Simulation summary

Ge4SeS3 in Pm, 33% unlike-species pairs, Pm ordering by r2SCAN+rVV10 => E − E(Cm ordering) 0.060 meV per atom
Sb4O2S2TeSe in P-1, 67% unlike-species pairs, P-1 ordering by rev-vdW-DF2 => E − E(Cm ordering) 1.424 meV per atom
FeCo3Pd in P-1, P-1 order with 62% unlike pairs by HSE06 hybrid DFT (remark: doubtful: it includes the strain energy of another functional's geometry) => E − E(Cm ordering) -13.85 meV per atom
HgCu2GeSe3Te in Amm2 by BEEF-vdW (remark: doubtful: it includes the strain energy of another functional's geometry) => E − E(Cm ordering) 5.864 meV per atom